Computed values

Ni₂PdF₈ (C2/m, monoclinic) was studied in r²SCAN+U, where its ΔH_f equals -1.87 eV atom⁻¹.

Within DFT (r2SCAN), YCoGa₅ (P4/mmm, tetragonal) is found to have a ΔH_f of -0.45 eV atom⁻¹.

MnPd₁₂Sn₃ (P4/mmm, tetragonal) was studied in DFT (r2SCAN), where its ΔH_f equals -0.46 eV atom⁻¹.

Tl₂AsCl₅ (I4mm, tetragonal) was studied in r²SCAN+rVV10, where its ΔH_f equals -1.04 eV atom⁻¹.

Within DFT (r2SCAN), FeCo₂ (Cmmm, orthorhombic) is found to have a ΔH_f of -0.10 eV atom⁻¹.

Within r²SCAN+rVV10, C₁₇H₁₃ClO₂ (P2₁, monoclinic) is found to have a ΔH_f of -0.09 eV atom⁻¹.

Within DFT (r2SCAN), Ba₂Ni₃N₂ (Aea2, orthorhombic) is found to have a ΔH_f of -0.49 eV atom⁻¹.

Tl3Bi2InS6 (C2/m) was studied in r²SCAN+rVV10, where its ΔH_f equals -0.56 eV atom⁻¹.

MgZr₂Al₃ (R-3m, rhombohedral) was studied in DFT (r2SCAN), where its ΔH_f equals -0.42 eV atom⁻¹.

Within DFT (r2SCAN), NbVAl (Imma, orthorhombic) is found to have a ΔH_f of -0.25 eV atom⁻¹.

Within DFT (r2SCAN), ScMg2Au3 (P4/mmm) is found to have a ΔH_f of -0.70 eV atom⁻¹.

Within DFT (r2SCAN), ScZr₆In (P-6m2, hexagonal) is found to have a ΔH_f of -0.12 eV atom⁻¹.